Computed values

LiPr4Ge4 in Pnma | r²SCAN | field gradient Vzz (Li) -0.06 ×10²¹ V/m² | field gradient's asymmetry (Li) 0.83 | quadrupole coupling size (Li) 0.061 MHz | highest NQR line (Li) 0.034 MHz
Cs2Rb3IO6 in C2/m | r²SCAN | electron density of states mass 0.46 m_e | effective density of conduction states at 300 K 7.9e+18 per cm³ | distance to the next conduction band 2.07 eV | hole mass 8.4 m_e | hole density of states mass 16 m_e | effective density of valence states at 300 K 1.6e+21 per cm³
PtSnTe in Pca21 | r²SCAN | electrons per atom (filled shells, Te 5s) 1.8 | band centre from the valence band top (filled shells, Te 5s) -11.68 eV | electrons per atom (filled shells, Te 5p) 4.2 | band centre from the valence band top (filled shells, Te 5p) -3.38 eV
C26H30N2NiO4P2S4 in P-1 | r²SCAN+rVV10 | electron mass (at 5° from a) 27 m_e
ZrOsAs in P-62m | r²SCAN | interband ε2 (0.5 eV) 28 | interband ε2 (0.75 eV) 31 | interband ε2 (1 eV) 28 | interband ε2 (1.25 eV) 29 | interband ε2 (1.5 eV) 19 | interband ε2 (2 eV) 20
Sr2Au3Zn in Fmmm | r²SCAN | permittivity at 633 nm (ε1) -6.3 | permittivity at 633 nm (ε2) 13
Sr2AgZnF8 in P-1 | r²SCAN | elastic constant (C11) 73.1 GPa | elastic constant (C12) 38.5 GPa | elastic constant (C13) 38.2 GPa | elastic constant (C22) 104 GPa | elastic constant (C23) 37.2 GPa | elastic constant (C33) 73.7 GPa
LaYCl6 in R-3 | r²SCAN+rVV10 | field gradient Vzz (La) -0.99 ×10²¹ V/m² | field gradient's asymmetry (La) 0.00 | quadrupole coupling size (La) 4.94 MHz | highest NQR line (La) 1.06 MHz | field gradient Vzz (Y) -0.42 ×10²¹ V/m² | field gradient's asymmetry (Y) 0.00
SmCu2Si2 in I4/mmm | r²SCAN | nearest neighbours (Si–Si) 2.38 Å | nearest neighbours (Cu–Si) 2.39 Å | nearest neighbours (Sm–Si) 3.08 Å
CrMnAlC in P-3m1 | r²SCAN | states at the Fermi level per eV per atom of its element (Cr 3d) 0.97 | states at the Fermi level per eV per atom of its element (Mn 3d) 0.49 | states at the Fermi level per eV per atom of its element (Al 3p) 0.076 | states at the Fermi level per eV per atom of its element (C 2p) 0.046
BaScBSe4 in P21/m | r²SCAN | nearest neighbours (B–Se) 2.04 Å | nearest neighbours (Sc–Se) 2.65 Å | nearest neighbours (Ba–Se) 3.14 Å
PbAl2GeO6 in C2/c | r²SCAN | field gradient Vzz (Ge) -7.08 ×10²¹ V/m² | field gradient's asymmetry (Ge) 0.27 | quadrupole coupling size (Ge) 33.5 MHz | highest NQR line (Ge) 5.56 MHz
Hf4NiPd in P4/mcc | r²SCAN | field gradient Vzz (Hf) 14.3 ×10²¹ V/m² | field gradient's asymmetry (Hf) 0.88 | quadrupole coupling size (Hf) 1165 MHz | highest NQR line (Hf) 229 MHz | field gradient Vzz (Ni) 3.08 ×10²¹ V/m² | field gradient's asymmetry (Ni) 0.00
ScMn7Fe5 in Cm | r²SCAN | mean Bader basin volume (Sc) 11.5 Å³ | mean Bader basin volume (Mn) 13.9 Å³ | mean Bader basin volume (Fe) 14.2 Å³
Zr2RuPdBi2 in I-42d | r²SCAN | energy above hull 0.0 meV/atom | cohesive energy 5.02 eV/atom | density 10.03 g/cm³ | formation energy with spin-orbit coupling -0.577 eV/atom
Bi2RuO5 in P21/c | r²SCAN | elastic constant (C46) 0.1 GPa
RuCu2Zn8 in C2/m | r²SCAN | plasma frequency 4.89 eV | rms Fermi velocity 6.85 ×10⁵ m/s | resistivity times mean free path 15.0 ×10⁻¹⁶ Ω m² | lowest plasma frequency 4.04 eV | highest plasma frequency 5.44 eV | resistivity times mean free path along best axis 12.2 ×10⁻¹⁶ Ω m²
Ta2AlB6 in P6/mmm | r²SCAN | energy of formation -0.44 eV per atom
CrFeIr2 in P4/mmm | r²SCAN | states at the Fermi level 0.49 per eV per atom
LiPaVS4 in Imma | r²SCAN shifted to the HSE06 gap | refractive index at 589 nm (along a) 3.02 | refractive index at 589 nm (along b) 3.13 | refractive index at 589 nm (along c) 3.42
Ag2ScCl5 in Cmcm | r²SCAN+rVV10 shifted to the HSE06 gap | onset of direct absorption at 1 per μm 4.33 eV | calculated onset above band gap 0.27 eV | onset of direct absorption at 10 per μm 4.51 eV | direct absorption at 589 nm 0.00 per μm | efficiency of an ideal solar cell 0.5 μm thick by direct absorption 0.0 %
Sr2AgTe3 in Cmcm | r²SCAN+rVV10 | field gradient Vzz (Ag) 1.99 ×10²¹ V/m² | field gradient's asymmetry (Ag) 0.52
NbPd2Cu in I4/mmm | r²SCAN | elastic constant (C11) 246 GPa | elastic constant (C12) 200 GPa | elastic constant (C13) 160 GPa | elastic constant (C33) 304 GPa | elastic constant (C44) 92.4 GPa | elastic constant (C66) 127 GPa
ordered Cs0.75K0.25Au in Pmmm | r²SCAN shifted to the HSE06 gap | calculated onset above band gap 1.00 eV | onset of direct absorption at 10 per μm 2.17 eV | direct absorption at 589 nm 9.0 per μm | efficiency of an ideal solar cell 0.5 μm thick by direct absorption 7.6 %